* Cs₂AuH₅ in I4mm, tetragonal, -2% biaxial strain in the (001) plane: HSE03 calculated band gap E_g 2.07 eV
* C₂Br₆Se in P2₁/m, monoclinic, at 3 GPa: PET-OMat-S+D3(BJ) (machine-learned potential) average volume per atom 24.8 Å³ per atom
* C₉H₅N in P1̄, triclinic: non-SCC DFTB+LJ (tight binding) calculated lowest direct band-gap energy E_dir 3.940 eV
* BaGe₃S₄ in Cmmm, orthorhombic: TPSS average volume per atom 23.4 Å³ per atom